DFT results

crystal & space group & system & theory & remark & defect formation enthalpy ΔH$_f$ [eV] \\
\hline
La2IrPt3Si4 & P-4m2 & neutral C interstitial, 40-atom cell, from the pure elements & hybrid DFT (HSE06) & doubtful: it includes the strain energy of another functional's geometry & 2.68 \\
MgZn$_5$O$_6$ & P2 & neutral v$_{Zn}$ defect (site 2 of 3), 24-atom cell, from the pure elements & DFT (r2SCAN) & - & 6.03 \\
In$_6$P$_4$AsSb & C2 & neutral In$_{i}$ defect, 36-atom cell, from the pure elements & DFT (PBEsol) & doubtful & 2.41 \\
MnCo3Ga2 & P-3m1 & neutral Co-on-Ga antisite (site 1 of 3), 36-atom cell, from the pure elements & PET-OMat-S (machine-learned potential) & - & 1.37 \\
ordered Hf$_{0.5}$Zr$_{0.5}$NbN$_2$ & P-6m2 & neutral Hf$_{Zr}$ defect, 32-atom cell, from the pure elements & DFT (PBEsol) & - & 0.12 \\
MgHfZr6 & P4/mmm & neutral Mg-on-Zr antisite (next to 4 Hf and 8 Zr), 32-atom cell, from the pure elements & DFT (r2SCAN) & - & 0.25 \\
Cr2Ir9Ni & P4/mmm & neutral Ir vacancy (site 1 of 4), 48-atom cell, from the pure elements & PET-OMat-S (machine-learned potential) & - & 2.09 \\
InGa3As4 & Pmm2 & neutral As-on-Ga antisite (site 1 of 2), 32-atom cell, from the pure elements & DFT (PBEsol) & - & 1.94 \\
Cd6SSe2Te3 & P-4m2 & neutral S interstitial, 24-atom cell, from the pure elements & DFT (r2SCAN) & - & 1.06 \\
BaZnIn6 & P4/mmm & neutral Ba interstitial, 32-atom cell, from the pure elements & PET-OMat-S (machine-learned potential) & - & 0.71 \\
ordered Ga$_{0.75}$Al$_{0.25}$N & R3m & neutral v$_{Ga}$ defect (site 2 of 3), 32-atom cell, from the pure elements & revTPSS & doubtful: it includes the strain energy of another functional's geometry & 6.94 \\
Ga$_5$AlN$_5$As & Cm & neutral v$_{Ga}$ defect (site 1 of 5), 36-atom cell, from the pure elements & DFT (r2SCAN) & - & 1.07 \\
La5Sb3Br & P63/mcm & neutral Br-on-Sb antisite, 36-atom cell, from the pure elements & SevenNet-0 (machine-learned potential) & - & 0.22 \\
LiNiF$_3$ & R-3 & neutral Ni$_{Li}$ defect, 40-atom cell, from the pure elements & BEEF-vdW & doubtful: it includes the strain energy of another functional's geometry & 5.26 \\
HfTa$_3$C$_4$ & I4/mmm & neutral v$_{Hf}$ defect, 32-atom cell, from the pure elements & MACE-MPA-0 (machine-learned potential) & - & 5.66 \\
Cu2ZnGeS2Se2 & Fmm2, No. 42 & neutral vacant sulfur site, relative to the pure elements, supercell of 32 atoms & hybrid DFT (HSE06) & doubtful: it includes the strain energy of another functional's geometry & 2.28 \\
ordered WS$_{1.5}$Te$_{0.5}$ & P2/m & neutral v$_{S}$ defect (site 2 of 3), 24-atom cell, from the pure elements & LAK & doubtful: it includes the strain energy of another functional's geometry & 3.23 \\
Th$_3$N$_4$ & R-3m & neutral v$_{Th}$ defect (6-fold site), 28-atom cell, N-rich & DFT (PBEsol) & - & 5.64 \\
Zn$_3$Se$_2$Te & P3m1 & neutral Te$_{i}$ defect, 48-atom cell, from the pure elements & DFT (r2SCAN) & - & 3.44 \\
LaCuPdSb$_2$ & P4/nmm & neutral B$_{i}$ defect, 40-atom cell, from the pure elements & r2SCAN+D3(BJ) & - & 2.33 \\
Ba2InGa7 & P-4m2 & neutral O interstitial, 30-atom cell, from the pure elements & DFT (PBEsol) & - & -2.74 \\
Pd$_8$In$_2$Bi & P4/mmm & neutral In$_{i}$ defect, 33-atom cell, from the pure elements & DFT (PBEsol) & - & 0.00 \\
SrTe$_2$ & I4/mcm & neutral v$_{Te}$ defect, 48-atom cell, Te-rich & rev-vdW-DF2 & - & 1.15 \\
Ti$_9$NbZn$_2$ & P4/mmm & neutral v$_{Ti}$ defect (site 1 of 4), 24-atom cell, from the pure elements & PET-MAD-S 1.6 (machine-learned potential) & - & 2.17 \\